Simulation summary

HSE06 on r²SCAN geometries gives an In atom (bonded to 5 O at 2.04 to 2.21 Å) in a-InGaZnO$_4$ cooled at a rate of 3 × 10¹² K/s (quenched structure 1, no defects) (remark: such values missed their lab check, which had only other elements; a learned potential made the glass) a ¹¹⁵In quadrupolar coupling constant C_Q of -206 MHz.